Calculated properties

compound, space group, case, method, ²⁷Al quadrupolar coupling constant [MHz], spin-up minus spin-down electron count in the atom's Voronoi cell [electrons]
alpha-Al2O3, "R-3c, No. 167", "zirconium dopant on an aluminum site (Zr_Al), charge 0, spin 1/2, about C1 symmetry, nucleus: Al with 6 O at 1.80 to 2.00 Å, 3.25 Å from the atom with the most spin", DD-PBE0 on HSE06 geometries, -4.54, 0.006